crystal, symmetry, method, total (electronic + ionic) dielectric constant
CuLiCl2, Pmn21, GGA-PBEsol, 5.5